Calculated properties

With optB88-vdW//r2SCAN+rVV10, we obtain for the reaction [C6H6N]* + InMe3 → Me* + [C6H6N]InMe2 (InMe3 = trimethylindium) at a full inhibitor layer of aniline (bound by aniline + OH* → C6H6N* + H2O; 4.2 per nm²), less one molecule per cell, on amorphous HfO2 with 6.7 OH per nm² (1.19 nm² cell) (remark: not checked against measurements; one patch of a glass that a learned potential made) a reaction energy (from the separated reactants to the separated products) of 1.14 eV. Calculations on the reaction Mo(CO)6 → Mo(CO)5* + CO* at a full inhibitor layer of isopropanol (bound by iPrOH → C3H7O* + ½ H2; 5.0 per nm²), less one molecule per cell, on bare TiN(100) (1.78 nm² cell) with r2SCAN+rVV10 (remark: not checked against measurements) yield a reaction energy (from the separated reactants to the adsorbed products) of 0.37 eV. With ωB97M-V//r2SCAN+rVV10, we obtain for the reaction O-H* + MoO2Cl2 → O-MoO2Cl* + HCl at a full inhibitor layer of (dimethylamino)dimethyl(octyl)silane (bound by SiMe2(nOct)(NMe2) + H* → SiC10H23* + C2H7N; 2.8 per nm²) on amorphous SiO2 with 4.1 OH/nm² (1.45 nm² supercell) (remark: not checked against measurements; one patch of a glass that a learned potential made; the slab has a lower form) a reaction energy (from the separated reactants to the adsorbed products) of 0.78 eV. With r2SCAN+rVV10, we obtain for the reaction AlCl3 → AlCl2* + Cl* at a full inhibitor layer of butanethiol (bound by BuSH → C4H9S* + ½ H2; 6.1 per nm²), less one molecule per cell, on bare W(110) (1.48 nm² cell) (remark: not checked against measurements; the inhibitors move aside, over an unknown barrier; the reference layer relaxed to a lower form) a reaction energy (from the separated reactants to the adsorbed products) of -1.85 eV. With r2SCAN+rVV10, we obtain for the reaction MoF6 → MoF5* + F* on bare Ru(10-10) (0.92 nm² cell) (remark: not checked against measurements; r2SCAN+rVV10's magnetism here may be an artefact) a reaction energy (from the separated reactants to the adsorbed products, with the surface annealed) of -3.92 eV. With r2SCAN+rVV10, we obtain for the reaction Ru(tmm)(CO)3 → Ru(tmm)(CO)2* + CO* (and then CO leaves to the gas; Ru(tmm)(CO)3 = tricarbonyl(trimethylenemethane)ruthenium) on Cu(100), with half a layer of Cl in fourfold hollows (c(2×2)) (1.01 nm² cell) (remark: not checked against measurements) a reaction energy (from the separated reactants to the adsorbed products, with the surface annealed) of 0.91 eV, a reaction energy (from the separated reactants to the separated products, with the surface annealed) of 1.74 eV and a desorption energy of the gaseous product of 0.83 eV. Calculations on the reaction [C8H17O3P]H* + Ru(EtCp)2 → [C8H17O3P]Ru(EtCp)* + EtCpH (Ru(EtCp)2 = bis(ethylcyclopentadienyl)ruthenium) at a full inhibitor layer of octylphosphonic acid (bound by OctPO3H2 + NH2* → PC8H18O3* + NH3; 4.3 per nm²), less one molecule per cell, on amorphous Si3N4 with 4.3 NH2 and 4.3 NH per nm² (1.16 nm² cell) with r2SCAN+rVV10 (remark: not checked against measurements; its edge-sharing tetrahedra may be unusually reactive; one patch of a glass that a learned potential made; the reference layer relaxed to a lower form; the slab has a lower form) yield a reaction energy (from the separated reactants to the adsorbed products) of 0.96 eV.